the tantalum titanium silicide TaTi3Si4 (Pmmm) (+1.5% (001) biaxial strain) was studied in LAK, where its density of states within about 0.2 eV of the Fermi level equals 0.545 states/eV per atom. Within PBEsol, Sn2GeSiO8 (I-4) is found to have a volume of 10.3 Å³/atom. Within r²SCAN, Sc2GeSiO7 (Cm) is found to have a mean electron mass of 2.17 m_e. the cadmium manganese sulfide CdMn4S5 (R-3m) (+1.5% (0001) biaxial strain) was studied in MACE-MPA-0 (machine-learned potential), where its energy relative to the unstrained cell equals 2.011 meV/atom and its mean in-plane stress, positive in tension equals 1.211 GPa.